Computed values

compound & space group & method & result \\
\hline
Gd5Ge3C & P63/mcm & r²SCAN & shortest Gd–C distance 2.50 angstrom; shortest Gd–Ge distance 3.07 angstrom \\
LaZrSb3 (lanthanum zirconium antimonide) & #57 & r2SCAN+rVV10 & shortest Zr–Sb distance 2.88 angstrom; NN Sb–Sb separation 3.18 angstrom; shortest La–Sb distance 3.36 angstrom \\
Mg2ZnF6 (magnesium zinc fluoride) & #58 & r²SCAN & shortest Mg–F distance 1.96 angstrom; shortest Zn–F distance 1.98 angstrom \\
YZnGa3 intermetallic & #107 & r²SCAN & shortest Zn–Ga distance 2.36 angstrom; shortest Y–Ga distance 3.17 angstrom \\
LaPa3N6 & P21/m & r²SCAN & shortest Pa–N distance 2.23 angstrom; shortest La–N distance 2.52 angstrom \\
CaVSb3 (calcium vanadium antimonide) & #57 & r2SCAN+rVV10 & shortest V–Sb distance 2.75 angstrom; NN Sb–Sb separation 2.95 angstrom; shortest Ca–Sb distance 3.21 angstrom \\
HfZr3Cu2 intermetallic & #123 & r²SCAN & shortest Zr–Cu distance 2.83 angstrom; shortest Hf–Zr distance 3.14 angstrom \\
YB (yttrium boride) & #123 & r²SCAN & NN B–B separation 1.81 angstrom; shortest Y–B distance 2.60 angstrom \\
BaBeTh2N4 (barium beryllium thorium nitride) & #63 & r²SCAN & shortest Be–N distance 1.67 angstrom; shortest Th–N distance 2.30 angstrom; shortest Ba–N distance 2.92 angstrom \\
C15H14CoN2O4 & P-1 & r2SCAN+rVV10 & shortest H–C distance 1.08 angstrom; shortest C–O distance 1.26 angstrom; shortest N–C distance 1.34 angstrom; NN C–C separation 1.38 angstrom; shortest Co–O distance 2.02 angstrom \\
Sr8Pd3Pt2 & Cmmm & r²SCAN & shortest Sr–Pt distance 3.17 angstrom; shortest Sr–Pd distance 3.19 angstrom \\
Cs2Pb2Cl5F & #38 & r2SCAN+rVV10 & shortest Pb–F distance 2.36 angstrom; shortest Pb–Cl distance 2.79 angstrom; shortest Cs–F distance 3.39 angstrom; shortest Cs–Cl distance 3.53 angstrom \\
Tl3CeBi3Se8 & R-3m & r2SCAN+rVV10 & shortest Ce–Se distance 2.88 angstrom; shortest Bi–Se distance 2.94 angstrom; shortest Tl–Se distance 3.23 angstrom \\
CaIrInSn intermetallic & #12 & r²SCAN & shortest Ir–Sn distance 2.70 angstrom; shortest Ir–In distance 2.77 angstrom; shortest Ca–Ir distance 3.00 angstrom \\
CdMn2Br6 (cadmium manganese bromide) & #12 & r2SCAN+U+rVV10 & shortest Mn–Br distance 2.70 angstrom; shortest Cd–Br distance 2.77 angstrom \\
La4BiTe2Se & P2/m & r2SCAN+rVV10 & shortest La–Se distance 3.09 angstrom; shortest La–Te distance 3.20 angstrom; shortest La–Bi distance 3.22 angstrom \\
Ca4Mg[B4O6(OH)6](CO3)2 & C2/m & r2SCAN+rVV10 & shortest H–O distance 0.96 angstrom; shortest C–O distance 1.28 angstrom; shortest B–O distance 1.40 angstrom; shortest Mg–O distance 2.00 angstrom; shortest Ca–O distance 2.37 angstrom \\
KDy2Cl7 (potassium dysprosium chloride) & #14 & r2SCAN+rVV10 & shortest Dy–Cl distance 2.66 angstrom; shortest K–Cl distance 3.12 angstrom \\
Sr6Mn5O15 & R32 & r2SCAN+U & shortest Mn–O distance 1.83 angstrom; shortest Sr–O distance 2.46 angstrom \\
CsRhF5 (cesium rhodium fluoride) & #74 & r²SCAN & shortest Rh–F distance 1.89 angstrom; shortest Cs–F distance 3.00 angstrom \\
Sc4IrPt3 intermetallic & #47 & r²SCAN & shortest Sc–Ir distance 2.80 angstrom; shortest Sc–Pt distance 2.81 angstrom \\
Sr2YPdO6 (strontium yttrium palladium oxide) & #14 & r²SCAN & shortest Pd–O distance 1.97 angstrom; shortest Y–O distance 2.20 angstrom; shortest Sr–O distance 2.55 angstrom \\
Sr4Au3Ge (strontium gold germanide) & #25 & r²SCAN & shortest Au–Ge distance 2.90 angstrom; NN Au–Au separation 2.91 angstrom; shortest Sr–Au distance 3.26 angstrom \\
CsLiCeBr5 (cesium lithium cerium bromide) & #15 & r2SCAN+U & shortest Li–Br distance 2.56 angstrom; shortest Ce–Br distance 2.91 angstrom; shortest Cs–Br distance 3.55 angstrom \\